Simulation summary

Crystal & System & Theory & Remark & Cluster binding energy per atom vs. separated adatoms on the surface (positive = bound) [eV] & Energy to remove one atom from the cluster as an isolated adatom [eV] & Energy per metal atom referenced to the bulk phase of the metal [eV] & Eb/n relative to isolated gas-phase atoms (positive = bound) [eV] \\
\hline
a 3-atom Ir cluster on W(110) & lowest form found, unreacted with the surface & r2SCAN+rVV10 & this method missed its lab check & 0.12 & 0.35 & -0.30 & 7.88 \\